DFT results

GaCa<sub>4</sub>NaAs<sub>2</sub>Te<sub>3</sub> (P2<sub>1</sub>/c) by r2SCAN+rVV10 => formation energy per atom -1.42 eV per atom
PtGe<sub>23</sub>N<sub>32</sub> (R-3m) by r2SCANh => computed electronic band gap 3.22 eV
Zn<sub>6</sub>La<sub>10</sub>O<sub>21</sub> (Fmm2), element: O, temperature: 1200, vacancies: 2 by PET-MAD corrected by r2SCAN+U, by classical dynamics => log₁₀ of the oxygen self-diffusion coefficient (or its upper limit) from molecular dynamics with a DFT-corrected interatomic potential at 1200 K with 2% of O sites vacant -5.60 cm²/s, log O-ion conductivity (or upper bound) at 1200 K with 2% O vacancies 0.14 log₁₀ of S/cm, activation energy for O diffusion with 2% O vacancies from MD with a DFT-corrected potential 0.68 eV
CuAgSrSiTe<sub>4</sub> (I-4) by DD-RSH-CAM with spin-orbit coupling => computed electronic band gap 1.27 eV
Al<sub>2</sub>CuCa<sub>2</sub>Si<sub>3</sub> (P3m1) by DFT (r2SCAN) => G 37 GPa, Young's modulus 92 GPa
LiAlC (P4/nmm), (103) surface by DFT (r2SCAN) (remark: perhaps lowered by a distortion) => E<sub>surf</sub> 1.04 J/m2
Zr2W3Re (P63/mmc) by DFT (r2SCAN) => cell volume per atom 18.2 Å³ per atom
TiSi<sub>5</sub>O<sub>12</sub> (C2) by DFT (r2SCAN) => Young's modulus 74 GPa
LuYO3 (R-3) by hybrid DFT (HSE06) => computed electronic band gap 5.98 eV
MgLi<sub>2</sub>GeS<sub>4</sub> (I-4) by DFT (r2SCAN) => bulk modulus B 42 GPa
Hf<sub>2</sub>MgN<sub>2</sub>Se<sub>2</sub> (R-3m) by r2SCAN+rVV10 => G 76 GPa, Young's modulus 191 GPa
VAl<sub>2</sub>O<sub>4</sub> (P4<sub>1</sub>22) by r2SCAN+U => cell volume per atom 9.6 Å³ per atom